Si₄O₅N₂/Si(001) stack, Si atom (bonded to 1 O at 1.62 Å, 2 N at 1.70 to 1.77 Å and 1 S at 2.12 Å; bonded to the added S; 3.6 Å into the amorphous Si4O5N2 from the interface) at an N dangling bond (backed by two Si) with S in place of the N (charge 0; 4.0 Å into the amorphous Si4O5N2 from the interface) in a stack
functional: r2SCAN ΔSCF on HSE06 geometries
remark: atoms' shifts narrowly missed their lab check; one small model of the interface; the frozen core made Si's shifts 12% too large in test molecules
Si 2p BE shift vs. the same atom without the defect: 0.03 eV